First-principles data

We ran GGA-PBEsol on La6SbBi5 in C2/m, no. 12 (+1.5% axial strain along [100] at fixed cross-section) and found that its density of states within about 0.4 eV of the Fermi level is 0.212 states/eV per atom, its energy relative to the unstrained cell is 2.106 meV/atom and its uniaxial stress, positive in tension is 1.304 GPa.
We ran GGA-PBEsol on CsUCuSe3 in Cmcm, no. 63 ((100) plane strained biaxially by +1.5%, remaining dimensions unchanged) and found that its density of states within about 0.4 eV of the Fermi level is 1.009 states/eV per atom, its spin polarisation near the Fermi level is 98.60 %, its largest spin moment on one atom is 1.904 μB, its energy relative to the unstrained cell is 3.069 meV/atom and its mean in-plane stress, positive in tension is 1.151 GPa.
When Ca3W2N6 in I4/mmm, no. 139 ((001)-plane biaxial strain: +1%) is calculated with HSE, the density of states within about 0.4 eV of the Fermi level is 0.049 states/eV per atom.
When VMnPt4Al2 in P4mm is calculated with r²SCAN, the density of states within about 0.4 eV of the Fermi level is 0.379 states/eV per atom and the largest spin moment on one atom is 3.914 μB.
When Ni9Al2Si in P4/mmm (at 4.5 GPa) is calculated with TM (remark: doubtful: the cell isn't fully relaxed), the density of states within about 0.4 eV of the Fermi level is 0.892 states/eV per atom.
We ran HSE on Zr4Pt2NiPd in P1 (P1 order with 56% unlike pairs) and found that its density of states within about 0.4 eV of the Fermi level is 0.598 states/eV per atom.
We ran BEEF-vdW on BaW7O9 in P4/mmm (on the lattice of BaNb7O9) and found that its density of states within about 0.4 eV of the Fermi level is 0.609 states/eV per atom.
When Ti6Co5Ir in Immm, no. 71 (+2% axial strain along [010] at fixed cross-section) is calculated with HSE, the density of states within about 0.4 eV of the Fermi level is 0.387 states/eV per atom, the spin polarisation near the Fermi level is 57.60 %, the largest spin moment on one atom is 1.835 μB, the energy relative to the unstrained cell is 4.842 meV/atom and the uniaxial stress, positive in tension is 5.429 GPa.